## orthorhombic Ru3Co3Ge2Si4 in Amm2, #38
PBEsol+DMFT results
largest lasting moment of a d shell in the paramagnet: 0.385 μB
largest instantaneous moment of a d shell: 1.421 μB

## rhombohedral CaScAu4Al2 in R-3m, #166, aluminum-site silicon (SiAl), substituted fraction x = 1/8
r2SCAN meta-GGA results
lattice constant a: 4.470 Å
lattice constant c: 26.99 Å
mean distance from the doped site to its 6 nearest neighbours: 2.739 Å
change in volume per atom: 1.129 %

## AuAg3 in I4/mmm, Hg substituting for Au, 1 in 8
r²SCAN+SOC results
remark: doubtful: it includes the strain energy of another functional's geometry
substitution energy: 0.1 eV

## orthorhombic Zr8SeS3 in Imm2, #44
r2SCAN meta-GGA results
mean distance from Se to its 6 nearest neighbours: 2.730 Å

## orthorhombic CaAgSb in Pnma, #62
HSE06 hybrid DFT results
calculated band gap: 0.3 eV

## CdHgZn2S4 in Pm, Al substituting for Cd, 1 in 4
DFT (PBEsol) results
substitution energy: -0.3 eV

## Nb3MoAl4 in I4mm
HSE06 hybrid DFT results
volume: 17 Å³/atom

## tetragonal Ti2Ta5 in I4/mmm, #139, neutral vacant titanium site (VTi), 35-atom simulation cell, Ta-rich chemical potentials
PET-OMat-S (machine-learned potential) results
remark: doubtful: the cell's symmetry or starting geometry may have kept it from a lower structure
formation energy: 1.3 eV

## tetragonal WPd6Zn in P4/mmm, #123, neutral vacant tungsten site (VW), 32-atom supercell, referenced to the pure elements
r²SCAN+D3(BJ)-ATM results
formation energy: 1.0 eV

## BSe, isolated sheet
DFT (PBEsol) results
electron affinity: 3.1 eV

## cubic Mg2Pt6B in Fm-3m, #225, neutral vacant magnesium site (VMg), supercell of 36 atoms
SCAN+rVV10 results
density of states within about 0.4 eV of the Fermi level: 0.538 states/eV per atom

## SnGe4 in C2/m
mBEEF results
remark: doubtful
density of states within about 0.4 eV of the Fermi level: 0.112 states/eV per atom

## monoclinic Ba2Sr6Ca in C2/m, #12, (100) face, 18.7-Å-thick slab
r2SCAN meta-GGA results
calculated band gap: 0.0 eV

## FeCuO in P4/nmm, sheet, 2 layers
HISS results
remark: not the ground state; doubtful: the cells may be in different spin or electronic states, so their differences needn't come from the stated change
magnetic moment: 1.3 μB/atom

## monoclinic Mn4Fe8CoNi in C2, #5
r2SCAN meta-GGA results
density: 7.392 g/cm³
mean distance to the nearest neighbour: 2.545 Å
lattice constant a: 4.592 Å
lattice constant b: 17.94 Å
lattice constant c: 4.590 Å
β of the conventional cell: 111.3 °

## Nb4VIr5 in P4/mmm, (110) surface, 6.0 Å film
r²SCAN+SOC results
work function: 4.5 eV

## hexagonal Sn in P63/mmc, #194, (0001) face, hydrogen-terminated film, 15.1 Å thick
DFT (PBEsol) results
work function: 4.5 eV

## rhombohedral AuCrTe2 in R-3m, #166
HSE12s results
largest spin moment on one atom: 3.455 μB

## orthorhombic SnSTe in Imma, #74, neutral vacant tin site (VSn) (6-fold site), 36-atom supercell, referenced to the pure elements
HSE06 hybrid DFT results
remark: doubtful: it includes the strain energy of another functional's geometry
formation energy: 1.9 eV

## tetragonal MgScIr4Ga2 in P4/mmm, #123, neutral gallium on the magnesium site (GaMg), supercell of 32 atoms
HISS results
density of states within about 0.4 eV of the Fermi level: 0.109 states/eV per atom

## tetragonal Cr8N in P42/mnm, #136, (100) face, 12.4-Å-thick slab
r2SCAN meta-GGA results
work function: 4.9 eV

## BaZn2InSn in P4/nmm
HSE06 hybrid DFT results
calculated band gap: 0.0 eV

## Sn4SiGe3 in Pm
r2SCAN meta-GGA results
lattice constant a: 7.469 Å
lattice constant b: 4.280 Å
lattice constant c: 14.21 Å

## orthorhombic Ni7AgB4 in Imma, #74, intermediate defect pair
HSE12s results
density of states within about 0.4 eV of the Fermi level: 0.346 states/eV per atom